Simulation summary

r2SCAN+rVV10 run on alpha-cristobalite SiO2 (101) surface carrying 4.9 × 10¹⁴ single silanols/cm², band of the O-H stretch of hydrogen-bonded OH bonded to Si (the lower in wavenumber of 2 such; one mode per cell) at the reacting site before the step Ta-O-H* + HfCl4 → Ta-O-HfCl3* + HCl (earlier: TaCl5 binds at O-H and loses Cl as HCl, then H2O replaces the grafted group's Cl with OH, releasing HCl (four times)), A_cell = 1.6 nm² finished: average length of the stretching bonds = 0.997 Å, k_∥ (Cartesian, interatomic, along the bond) = 34.1 eV/Å², length of the H···O hydrogen bond = 1.64 Å